Task: estimate the TASK result for near-interfacial V_O defect containing 2 added H atoms, m-HfO₂(001) on a-SiO₂ (interface 1, 0.7 Å deep in the monoclinic HfO₂) (remark: one site in one model; a metastable level in HSE06; the same calculation in HSE06 missed its lab check).
Answer: transition level above valence band of monoclinic HfO2 (+2/+1) 4.55 eV and transition level above valence band of monoclinic HfO2 (+1/0) 1.72 eV